First-principles data

Crystal & Symmetry & System & observed & Theory & Result \\
\hline
YNiZn & Pnma & - & - & DFT (r2SCAN) & crystallographic density D$_{x}$ 6.71 g/cm3; signed distance to the hull of all other phases (positive above) -2 meV atom⁻¹; cohesive energy 3.84 eV atom⁻¹; DOS(E$_{F}$) 0.54 per eV per atom \\
ZrNiSn & P63mc & - & ZrNiSn (MgAgAs type, F-43m): density 7.81 g/cm³ (X-ray density, X-ray powder diffraction) & DFT (r2SCAN) & crystallographic density D$_{x}$ 8.05 g/cm3; signed distance to the hull of all other phases (positive above) 111 meV atom⁻¹; cohesive energy 5.18 eV atom⁻¹; DOS(E$_{F}$) 0.17 per eV per atom \\
A-type Pr$_{2}$O$_{3}$ & - & - & density 7.07 g/cm³ (hexagonal, printed as relative density) & DFT (r2SCAN) & crystallographic density D$_{x}$ 6.88 g/cm3; signed distance to the hull of all other phases (positive above) -446 meV atom⁻¹ \\
rhombohedral Ta$_{2}$V$_{3}$Mn & No. 166 & - & - & DFT (PBEsol) & crystallographic density D$_{x}$ 11.15 g/cm3; signed distance to the hull of all other phases (positive above) -55 meV atom⁻¹; DOS(E$_{F}$) 0.44 per eV per atom \\
orthorhombic NaLiAu$_{2}$Ge$_{2}$ & No. 31 & - & - & DFT (r2SCAN) & crystallographic density D$_{x}$ 8.24 g/cm3; signed distance to the hull of all other phases (positive above) 54 meV atom⁻¹; cohesive energy 3.17 eV atom⁻¹; DOS(E$_{F}$) 0.23 per eV per atom \\
CaNiSb2 & P4/nmm & - & - & DFT (r2SCAN) & crystallographic density D$_{x}$ 6.07 g/cm3; signed distance to the hull of all other phases (positive above) 67 meV atom⁻¹; cohesive energy 3.57 eV atom⁻¹; DOS(E$_{F}$) 0.54 per eV per atom \\
CuIn3Al8Sb12 & P1 & - & - & r²SCAN+rVV10 & crystallographic density D$_{x}$ 4.81 g/cm3; signed distance to the hull of all other phases (positive above) 62 meV atom⁻¹; cohesive energy 3.30 eV atom⁻¹; DOS(E$_{F}$) 0.34 per eV per atom \\
hexagonal TiMnGe & No. 189 & - & - & DFT (r2SCAN) & crystallographic density D$_{x}$ 6.36 g/cm3; signed distance to the hull of all other phases (positive above) -95 meV atom⁻¹; cohesive energy 4.51 eV atom⁻¹; DOS(E$_{F}$) 0.36 per eV per atom \\
tetragonal Ti$_{4}$RuHg & No. 123 & - & - & DFT (r2SCAN) & crystallographic density D$_{x}$ 8.19 g/cm3; signed distance to the hull of all other phases (positive above) 32 meV atom⁻¹; cohesive energy 4.59 eV atom⁻¹; DOS(E$_{F}$) 0.69 per eV per atom \\
tetragonal Ti$_{3}$PdO & No. 140 & - & - & DFT (r2SCAN) & crystallographic density D$_{x}$ 6.47 g/cm3; signed distance to the hull of all other phases (positive above) 20 meV atom⁻¹; cohesive energy 5.61 eV atom⁻¹; DOS(E$_{F}$) 0.67 per eV per atom \\
cubic BaIrAs & No. 198 & - & - & DFT (r2SCAN) & crystallographic density D$_{x}$ 8.94 g/cm3; signed distance to the hull of all other phases (positive above) -37 meV atom⁻¹; cohesive energy 4.93 eV atom⁻¹; DOS(E$_{F}$) 0.26 per eV per atom \\
rhombohedral Nb$_{13}$V$_{26}$C$_{26}$O & No. 146 & spin polarization neglected & - & DFT (r2SCAN) & crystallographic density D$_{x}$ 6.49 g/cm3; cohesive energy 6.75 eV atom⁻¹; DOS(E$_{F}$) 0.498 per eV per atom \\
monoclinic LiCu$_{47}$Sn$_{16}$ & No. 8 & - & - & DFT (r2SCAN) & crystallographic density D$_{x}$ 9.03 g/cm3; signed distance to the hull of all other phases (positive above) 32 meV atom⁻¹; cohesive energy 3.68 eV atom⁻¹; DOS(E$_{F}$) 0.26 per eV per atom \\
monoclinic FeAlTiO$_{5}$ & No. 12 & - & - & r²SCAN+U & crystallographic density D$_{x}$ 4.02 g/cm3; signed distance to the hull of all other phases (positive above) 59 meV atom⁻¹ \\
simple hexagonal Sn & - & - & Sn (phase not stated): cohesive energy 301 kJ/mol, or 3.12 eV per atom (atomization enthalpy at 0 K); Sn (β (white), I41/amd): density 7.31 g/cm³ (293 K) & DFT (r2SCAN) & crystallographic density D$_{x}$ 7.17 g/cm3; cohesive energy 3.13 eV atom⁻¹; DOS(E$_{F}$) 0.473 per eV per atom \\
monoclinic AuSb$_{2}$ & No. 15 & - & AuSb2 (pyrite type, Pa-3): density 9.89 g/cm³ (X-ray density) & DFT (r2SCAN) & crystallographic density D$_{x}$ 8.81 g/cm3; cohesive energy 2.88 eV atom⁻¹; DOS(E$_{F}$) 0.33 per eV per atom \\